Task: estimate the PBEsol result for a (010) slab of SrCa5Se6 (C2/m) (film thickness 12.6 Å).
Answer: E_vac − E_CBM 2.78 eV

Task: estimate the HISS result for a (110) slab of NiTeO4 (Imma) (film thickness 4.3 Å) (remark: not the ground state).
Answer: E_vac − E_CBM 4.34 eV

Q: What does mBEEF give for a (010) slab of lithium orthoniobate (Li3NbO4) (Pmn21) (film thickness 11.2 Å)?
A: The E_vac − E_CBM is 1.14 eV.

Task: estimate the BEEF-vdW result for a (100) slab of Zn5S4Te (I-4) (film thickness 17.4 Å).
Answer: E_vac − E_CBM 4.39 eV

Q: What does TASK give for a (001) slab of K2Pd3Te4 (Fmmm) (film thickness 13.5 Å)?
A: The E_vac − E_CBM is 2.50 eV.

Task: estimate the HSE06 result for a H_O center (site 2 of 2) in a sheet of molybdenum(VI) dichloride dioxide (MoO2Cl2) (1-in-8 replacement).
Answer: E_vac − E_CBM 5.60 eV

Task: estimate the HSE06 result for a (010) slab of MgCdS2 (Pmc21) (film thickness 7.0 Å).
Answer: E_vac − E_CBM 3.56 eV

Task: estimate the r2SCAN result for a (110) slab of CsLiSeO4 (F-43m) (film thickness 5.8 Å).
Answer: E_vac − E_CBM 0.95 eV